* Hf4Ta2GaC5 in P63/mmc, partner: Cu(111): GGA-PBEsol PBEsol work of adhesion Wad of the interface with Cu(111) 4.16 J m-2